Computed values

Crystal  Space group  Case  Functional  Ionization energy [eV]
(10-10)-oriented InAl2P2As surface  P6_3mc  10.4 Å film  LAK  5.10
(1 0 0)-oriented Cs2UO4 surface  I4/mmm  10.9 Å film  PBEsol+U  3.55
P2WO8  P-3m1  isolated sheet, 1 layer  optB86b-vdW  9.80
InBr3  C2/m  isolated sheet, 1 layer  PBEsol+D3  7.12